[DFT (PBEsol)] Ca₄ZnO₅ (I4) (remark: doubtful): directionally averaged hole effective mass (harmonic mean) = 2.353 m_0
[DFT (PBEsol)] ScAl6GaP8 (P3m1): directionally averaged hole effective mass (harmonic mean) = 0.426 m_0
[GLLB-SC] BeCd₃S₄ (I4̄2m): directionally averaged hole effective mass (harmonic mean) = 0.476 m_0
[r2SCAN meta-GGA] rhombohedral Lu₆MoO₁₂: directionally averaged hole effective mass (harmonic mean) = 2.091 m_0
[r2SCAN meta-GGA] K₃SeO₄F (I4/mcm) (remark: doubtful): directionally averaged hole effective mass (harmonic mean) = 3.026 m_0
[DFT-LDA] CClN (Pmmn), under 1.5 GPa (remark: doubtful): directionally averaged hole effective mass (harmonic mean) = 2.022 m_0
[DFT-LDA] C₃₄H₄₄ (P1̄), under 4.5 GPa (remark: doubtful): directionally averaged hole effective mass (harmonic mean) = 3.377 m_0
[r2SCAN+D3(BJ)] C₆H₂B₂F₂Se₄ (P1̄) (remark: doubtful): directionally averaged hole effective mass (harmonic mean) = 1.808 m_0
[rev-vdW-DF2] Lu₂Ge₂O₅ (P3̄m1): directionally averaged hole effective mass (harmonic mean) = 1.815 m_0, median optical transition energy = 4.921 eV
[rVV10] Ge₈H₂₄N₆NiO₄ (P1̄) (remark: doubtful): directionally averaged hole effective mass (harmonic mean) = 3.480 m_0
[SG4] SrSn₃Ti₄O₁₂ (Amm2), uniaxial [010] strain of -1.5%, laterally clamped (remark: doubtful): directionally averaged hole effective mass (harmonic mean) = 0.797 m_0
[DFT (PBEsol)] La2YCu3O6 (C2/m), +1.5% biaxial strain in the (001) plane (remark: doubtful): directionally averaged hole effective mass (harmonic mean) = 1.858 m_0